Compound & Space group & Method & Result & experiment \\
\hline
SrBeGe$_{2}$S$_{6}$ & P1 & r²SCAN, static, by perturbation theory & d$_{powder}$(ω = 0) 15.42 pm/V; maximum co-polarised NLO coefficient d in the static limit 25.04 pm/V & - \\
Mn$_{3}$Sb$_{2}$As & C2/c & r2SCAN & mass density 6.62 g/cc; energy relative to the most stable decomposition products 20 meV atom⁻¹; E$_{coh}$ per atom 3.23 eV/atom; N(E$_{F}$) 0.42 per eV per atom & - \\
Fe$_{2}$VO$_{4}$ & R3m & r2SCAN & E$_{f}$ -1.94 eV/atom & - \\
CoS & R-3m & r2SCAN & E$_{f}$ -0.35 eV/atom & CoS (phase not stated): formation enthalpy -20 kcal/mol (precipitated) \\
CsFeBr$_{4}$ & Pnma & r²SCAN+U+rVV10 & net spin moment 0.00 μB per atom & - \\
InO(OH) & Pmn2$_{1}$ & PBE & net spin moment 0.00 μB per atom & - \\
NiIrO$_{4}$ & Cmmm & r²SCAN+U & mass density 8.42 g/cc; energy relative to the most stable decomposition products -8 meV atom⁻¹; N(E$_{F}$) 0.25 per eV per atom & - \\
hexagonal GdSi$_{2}$ & - & PBE & net spin moment 0.00 μB per atom & - \\